Computed values

* Mg4CoO5 (R-3m): DFT-PBE density of states within about 0.4 eV of the Fermi energy 0.232 states/eV per atom, degree of spin polarisation around E$_{F}$ -99.48 %, largest atomic spin magnetic moment 2.550 μB